Simulation summary

[r²SCAN] (11-20) SrNiAl2 surface (R-3m, no. 166), 10.4 Å film: vacuum work function = 3.53 eV
[HSEsol] NbS2 (P-6m2, no. 187), two-dimensional crystal, 2 layers: vacuum work function = 6.40 eV
[GGA-PBEsol] (10-10) Sr6RhGa2 surface (P-62m, no. 189), 7.6 Å film: density of states within about 0.2 eV of the Fermi energy = 0.859 states/eV per atom
[r²SCAN] HfGeO4 (I41/a), V substituting for Ge, 1 in 4: a-axis length = 4.869 Å, unit-cell parameter c = 10.50 Å, mean distance between the dopant and its 4 nearest neighbours = 1.811 Å, per-atom volume change ΔV/V0 = 0.403 %
[HSE] InNiGe (F-43m), neutral Ge-on-In antisite, 24-atom cell: density of states within about 0.4 eV of the Fermi energy = 0.297 states/eV per atom
[SG4] Ta7NbC4 (P3m1, no. 156), B substitutional on C (BC) (site 4 of 4), 25% B: calculated energy gap between occupied and unoccupied states = 0.000 eV
[r²SCAN] anatase-type SnO2 (I4_1/amd, no. 141), neutral native O interstitial (O_{i}), 30-atom cell: maximum displacement of a host atom from its unrelaxed position = 0.570 Å
[HSE] Cu2HgSnSe4 (Pmn2_1, no. 31): calculated width of the largest electronic gap close to EF = 0.319 eV, calculated energy gap between occupied and unoccupied states = 0.319 eV [experimental value: Cu2HgSnSe4 (tetragonal, I-42m): band gap = 0.17 eV]
[PET-OMAD-S (machine-learned potential)] (100) ScHfIr2 surface (I4/mmm, no. 139), 8.8 Å film: surface energy γ = 1.86 J m-2
[r²SCAN] (10-10) Sc3RuAl3Sn2 surface (P-62m, no. 189), 12.0 Å film: surface energy γ = 1.18 J m-2
[r²SCAN+D3(BJ)] GaSe2 (P-1, no. 2), two-dimensional crystal, 4 layers: electron affinity = 4.09 eV
[HSE] (010) CaZnAs surface (C2/m, no. 12), 6.3 Å film: electron affinity = 3.08 eV